Calculated properties

rock-salt ThC, (0 0 1) facet, 7.9 Å film by rev-vdW-DF2 -> work function φ 3.13 eV